Formula, Case, Functional, Remark, A_iso(⁶⁹Ga) [MHz], Dipolar hyperfine coupling T(⁶⁹Ga) (A∥ = A_iso + 2T) [MHz]
monoclinic Ga₂O₃, "Sr incorporated on the Ga sublattice, charge +2, spin 3/2, on the Ga site with 6 O at a mean 2.00 Å, about Cs symmetry, nucleus: Ga with 4 O at 1.83 to 1.92 Å, 4.67 Å from the atom with the most spin, mean of 2 alike", PBEsol on HSE06 geometries, "a lower, rearranged state exists; a state with opposed spins is lower; the ground state is unsure; the isotropic part lacks core polarization", -14.8, 0.30
GaN (gallium nitride), "vacancy on the N sublattice adjacent to Mn incorporated on the Ga sublattice, charge +2, spin 3/2, about Cs symmetry, nucleus: Ga with 4 N at 1.93 to 1.99 Å, 3.17 Å from the atom with the most spin, mean of 2 alike", r2SCAN on HSE06 geometries, may be spin-contaminated; the isotropic part lacks core polarization; in a test radical the isotropic part was over 25% off the all-electron value, 25.3, 1.64